- orthorhombic Lu$_3$YS$_3$O$_4$ (Amm2, No. 38): PBEsol hole eff. mass (directional harmonic avg.) 0.785 m₀, Y$_4$S$_3$O$_4$–Lu$_4$S$_3$O$_4$ mixing energy (Amm2 endmembers as reference) 5.207 meV/atom
- AuBiO2 (P21/m): r2SCAN+D3(BJ) cell volume per atom 17.2 Å³/atom